Q: What does a mean-field microkinetic model on optB88-vdW//rev-vdW-DF2 (worse than guessing on published processes) give for Pt thermal ALD on Pt(111) with PtF6 as the precursor and N2H4 as the co-reactant (doses: 10 Pa for 2 s then 100 Pa for 10 s, with 5 s purges) (remark: this model missed its lab check; self-limited growth)?
A: The net Pt growth per cycle (100 °C) is 4.2 atoms/nm².

Q: What does a mean-field microkinetic model on rev-vdW-DF2 (worse than guessing on published processes) give for thermal ALD of PtSi on Si-terminated PtSi(011) (axes b < a < c) from Pt(CH3)2(cod), then Si3H8 (doses: 10 Pa for 2 s then 100 Pa for 10 s, with 5 s purges, cod: 1,5-cyclooctadiene) (remark: this model missed its lab check; growth from the precursor alone may be false; the model has no sink for the precursor's carbon, so any that stays limits growth; saturation is unsure, as dense layers rebuild the surface; no growth of PtSi; that may be false, as this functional puts deposition too far uphill)?
A: The net Pt growth per cycle (200 °C) is 0.00 atoms/nm² and the net Si growth per cycle (200 °C) is 0.00 atoms/nm².